## ZrRuCoGa (F4̄3m, no. 216)
SCAN results
average volume per atom: 14.4 Å³ per atom

## TlAg₂BiCl₆ (R3̄, no. 148)
r²SCAN results
D_calc: 4.477 g cm⁻³
⟨dNN⟩: 2.779 angstrom
a: 6.938 angstrom
mean Ag-site bond distance (CN = 3): 2.737 angstrom